r²SCAN on r²SCAN+rVV10 geometries run on pristine Co(0001), surface Co atom (bonded to 9 Co, and to 2 C of the adsorbate; 0.2 Å above the adsorbate-free surface's top heavy atom) beside reacted EtI (split into C2H5 (on Co) and I (on Co)), surface coverage 1.19 nm⁻² (remark: other products may be lower) finished: Bader atomic charge q(Co) in the electronic ground state = 0.15 e, final-state Bader charge of Co, including the core-hole charge = 0.03 e, local spin moment ms(Co) in the ground state = 1.77 μ_B, local spin moment ms(Co) with the core hole present = 0.46 μ_B